| Crystal | Symmetry | System | Method | Remark | Result |
|---|---|---|---|---|---|
| H-passivated Si(001)-(2×1) with one As atom immediately below the reaction site | - | reaction H* + H* → H2(g) (recombinative desorption) at the two atoms of one dimer (Si-H and Si-H), 2.36 nm² cell | r2SCAN+rVV10 | not checked against measurements; its electronic state is in doubt | reaction energy (to the separated products) 1.30 eV; reaction energy (to the adsorbed products, before desorption) 1.27 eV; desorption energy of the gaseous product 0.03 eV |
| V3GeC | Cmcm, orthorhombic | r2SCAN structure, axes a < c < b | PBEsol + Boltzmann transport with a constant mean free path | the same calculation in r2SCAN missed its lab check; so anisotropic that a polycrystal's value can lie far from the mean | ordinary weak-field Hall coefficient at 295 K (negative if electron-like) (field along a) -0.753 ×10⁻¹⁰ m³/C; ordinary weak-field Hall coefficient at 295 K (negative if electron-like) (field along b) -0.702 ×10⁻¹⁰ m³/C; ordinary weak-field Hall coefficient at 295 K (negative if electron-like) (field along c) -7.58 ×10⁻¹⁰ m³/C; ordinary weak-field Hall coefficient at 295 K (negative if electron-like) (averaged over directions) -3.01 ×10⁻¹⁰ m³/C |
| amorphous In-Ga oxide (In:Ga = 1:2) | - | Ga atom (bonded to 4 O; 3.02 Å from the defect) at an O vacancy holding one H (charge -1; as H on metal; the missing O was bonded to 2 In and 1 Ga; nearest metals Ga at 1.5 Å, In at 2.0 Å, In at 2.4 Å, Ga at 3.0 Å and Ga at 3.4 Å) | HSE06 on r2SCAN geometries | such values missed their lab check; a learned potential made the glass; metals trap two of the electrons, and in HSE06 such forms are almost never as stable as charge +1 | quadrupole coupling C_Q of ⁷¹Ga -14.9 MHz |
| zinc telluride | F-43m, cubic | Frank partial at the edge of an interstitial-type faulted loop, Burgers vector 1/3⟨111⟩, line along ⟨110⟩, fault plane (111), lowest core structure found, dipole array with cores 22 Å apart | HSE06 on r2SCAN geometries | this method missed its lab check | highest filled level above the bulk valence band (over both cores, with a bulk gap of 2.24 eV) 0.48 eV; lowest empty level above the bulk valence band (over both cores, with a bulk gap of 2.24 eV) 1.79 eV |
| Si(100)-(2×1):H with one H per dimer atom | - | inhibitor layer of acetic acid (bound by AcOH + H* → C2H3O2* + H2), 1.18 nm² cell | HSE06-D3(BJ)//r2SCAN+rVV10 | r2SCAN+rVV10 missed its lab check on layers' densities and losses; this layer may not form | reaction energy per added molecule (from 5.1 to 5.9 per nm²) -0.49 eV; reaction energy per added molecule (from 5.9 to 6.8 per nm²) -0.53 eV |
| bare W(110) surface | - | C atom (in C8H13Pt; bonded to 3 H and Pt, and to W of the surface) of reacted Pt(MeCp)Me3 (split into C8H13Pt (on W) and CH3 (on W)), coverage 0.88 per nm² | r2SCAN ΔSCF on r2SCAN+rVV10 geometries | not checked against measurements; other products may be lower | core-level C 1s binding-energy shift (relative to C bonded to 3 H and Pt in gaseous Pt(MeCp)Me3, after adding the adsorbate-free surface's work function) -0.48 eV; initial-state part of the C 1s shift (relative to C bonded to 3 H and Pt in gaseous Pt(MeCp)Me3, after adding the adsorbate-free surface's work function) 2.27 eV; final-state (screening) part of the C 1s shift (relative to C bonded to 3 H and Pt in gaseous Pt(MeCp)Me3, after adding the adsorbate-free surface's work function) -2.75 eV |
| tetragonal (P42/nmc) Hf0.5Zr0.5O2 with Ge on 3.12% of the cation sites and uncompensated vacancies on 1.56% of the O sites | - | stress-free, one quasi-random Zr16Hf15GeO63 cell | HSE06 on r2SCAN+rVV10 geometries | not checked against measurements; the tetragonal cell is distorted, and is tetragonal only on average | computed band gap (counting any defect levels) 3.95 eV |
| zinc blende Al0.67Sc0.33N with P on 8.33% of the anion sites | - | stress-free, one quasi-random Al32Sc16P4N44 cell | DFT (PBEsol) | not checked against measurements | energy relative to the wurtzite phase 100.4 meV per formula unit |
| gas-phase reaction e + BF2I → BF2 + I⁺ + 2e | - | - | CCSD(T)//ωB97X-D3(BJ) | not checked against measurements | thermochemical threshold energy at 0 K 13.73 eV |
| gas-phase dissociative ionization e⁻ + MoCl5(OMe2) → MoCl4(OMe2)⁺ + Cl + 2 e⁻ | - | - | B2GP-PLYP-D3(BJ)//ωB97X-D3(BJ) | not checked against measurements | thermochemical threshold energy at 0 K 9.93 eV |
| CNCO* fragmentation step giving CN* + CO* on an Co(0001) slab | - | - | optB88-vdW//rev-vdW-DF2 | the same calculation in rev-vdW-DF2 missed its lab check | activation barrier from the adsorbed reactant 0.45 eV |
| first intermediate of Si-N bond cleavage by H2PO4⁻ in the silicon nitride cluster model Si(NH2)2(OH)-NHSiH3 in aqueous solution | - | 3 further explicit waters, etchant at 1 mol/L, associative path; at this point: adduct | B3LYP-D4/C-PCM | - | Si-N distance (bond to the leaving group) 1.735 Å |
| amorphous HfO2 with 6.7 OH per nm² | - | reaction MoO2Cl2 → MoO2Cl* + Cl* at a full inhibitor layer of butylphosphonic acid (bound by BuPO3H2 + OH* → PC4H10O3* + H2O; 3.3 per nm²), 1.19 nm² cell | optB88-vdW//r2SCAN+rVV10 | not checked against measurements; an unconfirmed saddle; one patch of a glass that a learned potential made | transition-state energy (relative to the separated reactants) -0.03 eV; activation barrier (from the adsorbed state) 0.74 eV; shift of the transition-state energy by the inhibitor (inhibited less uninhibited surface, each at its best site) 1.48 eV |
| 4H-silicon carbide | - | substitutional Ge impurity at the C site, 4H polytype, hexagonal (h) C site, charge +2, 2 unpaired electrons | r2SCAN meta-GGA | rough, as its electronic state depends on the k-points | distance from Ge to Si (the nearest Si) 2.19 Å; distance from Ge to Si (the 2nd nearest Si) 2.23 Å; distance from Ge to Si (the 3rd to 4th nearest Si) 2.24 Å |
| the first intermediate in the aqueous cleavage of the Si-N bond of Si(NH2)F2-N(SiH3)2 (a cluster model of silicon nitride) by acid hydrolysis with H3O⁺ | - | 3 further explicit waters, etchant at 1 mol/L, associative path; at this point: adduct | B3LYP-D4/C-PCM | - | Si-N distance (bond to the leaving group) 1.721 Å; Si-O distance (new bond) 1.707 Å; angle between the new bond and the bond to the leaving group 124 degrees |
| gas-phase dissociation MoCp(OMe)2 → MoCp(OMe) + OCH3 | - | - | r2SCAN-D4//ωB97X-D3(BJ) | not checked against measurements | bond dissociation energy at 0 K 3.19 eV |
| Si44O66 model of amorphous SiOₓ with x = 1.5 | - | reaction Si-Si + H2O → Si-OH + H-Si of one molecule with one Si-Si bond, at one 2.41 Å bond picked for a low transition state, with the attacked Si bonded to 2 O and 2 Si, and the leaving Si to 4 Si at angles of 97°, 118° and 121° to the bond, in the product | r2SCAN+rVV10 | the glass is a bond-switching model | distance from the attacked Si to the leaving Si 3.32 Å; distance from the attacked Si to the molecule's O 1.65 Å; distance from the molecule's O to the transferred H 2.29 Å; distance from the leaving Si to the transferred H 1.49 Å |
| the gas-phase dissociative electron attachment e⁻ + MoO2ClBr → MoOClBr⁻ + O | - | - | B2GP-PLYP-D3(BJ)//ωB97X-D3(BJ) | not checked against measurements | thermochemical threshold energy at 0 K 4.31 eV |
| O interstitial near the amorphous SiO2/amorphous InGaZnO4 interface | - | 6.2 Å into the amorphous InGaZnO4 from interface 2, bonded to 1 In + 1 O + 1 Zn at charge +2, bonded to 2 Ga + 1 In + 1 Zn at charge -2 | HSE06 hybrid DFT | one site in one model; the glass itself may hold the carrier; includes a wider rearrangement of the stack; the defect moves or rebonds away from this site; not converged with the cell's size; its depth differs with its charge; this method missed its lab check; includes rebonding | mass-weighted displacement ΔQ between the charge states (0/-2) 24.0 amu^½ Å |
| H loss from cyclo[C(CHCH3)CHCHCHCHCH]* to the surface, giving cyclo[C(CHCH2)CHCHCHCHCH]* + H*, on Mo(321) | - | - | rev-vdW-DF2 | not checked against measurements | reaction energy (each species adsorbed separately) -0.49 eV |
| bare Ru(0001) surface | - | adsorbed product of the step AlMe3 → AlMe2* + Me*, coverage 0.99 per nm² | r2SCAN on r2SCAN+rVV10 geometries | the product may have lower forms | work function with the adsorbate 4.44 eV |
| low-density amorphous structure of InGaZnO4 at 5.53 grams per cubic centimetre | - | Ga atom (with a share of the trapped electrons; neighbours O at 1.84, 1.84, 1.86 and 1.89 Å; nearest metal Ga at 2.70 Å; 2.25 Å from the defect) at an O vacancy (charge 0; the missing O was bonded to 1 In, 1 Ga and 2 Zn; nearest metals In at 1.9 Å, Zn at 2.0 Å, Zn at 2.2 Å, Ga at 2.3 Å and Zn at 3.6 Å) | r2SCAN meta-GGA | such values missed their lab check; a learned potential made the glass; the sign means little, as η is near 1 | quadrupole coupling C_Q of ⁷¹Ga 17.3 MHz; field-gradient asymmetry η 0.87 |
| hydroxylated (101) surface of α-cristobalite SiO2, 4.9 OH nm⁻², all single silanols | - | reaction O-H* + SiH(NMe2)3 → O-SiH(NMe2)2* + HNMe2 (first ligand exchange), 1.63 nm² cell | ωB97M-V//r2SCAN+rVV10 with a CCSD(T) cluster correction | r2SCAN+rVV10 missed its lab check on barriers | activation barrier (from the adsorbed state) 0.41 eV; transition-state energy (relative to the separated reactants) -0.57 eV; reverse barrier (from the adsorbed products) 0.96 eV; overall barrier (largest rise from any state to a later one, desorption included) 0.41 eV |
| gas-phase dissociative electron attachment e⁻ + ZrCl2(OMe)2 → ZrCl2(OMe)⁻ + OCH3 | - | - | r2SCAN-D4//ωB97X-D3(BJ) | not checked against measurements | thermochemical threshold energy at 0 K 3.95 eV |